First-principles data

We ran band alignment (HSE06, as a correction to r2SCAN+rVV10) on Cd2I3Te(10-2) surface [P2_1/c] (against: TiO2) and found that its ΔEc vs rutile TiO2 (HSE06, most stable face) is 0.73 eV, its hole barrier height from rutile TiO2 (HSE06) is -1.38 eV and its limiting carrier injection barrier from rutile TiO2 (HSE06) is -1.38 eV.
We ran band alignment (HSE06, as a correction to r2SCAN+rVV10) on Pb4S4SnTe(10-110) surface [R3m] (against: TiO2) and found that its ΔEc vs rutile TiO2 (HSE06, most stable face) is 1.36 eV, its hole barrier height from rutile TiO2 (HSE06) is -4.30 eV and its limiting carrier injection barrier from rutile TiO2 (HSE06) is -4.30 eV.